DFT results

| Crystal | System | Method | Remark | ⁷¹Ga C_Q [MHz] |
|---|---|---|---|---|
| amorphous InGaZnO4 with a low mass density of 4.75 g cm⁻³ | Ga atom (bonded to 4 O at 1.78 to 1.92 Å), pristine structure from quench run 5 | LAK on r2SCAN geometries | such values missed their lab check; a learned potential made the glass | -21.6 |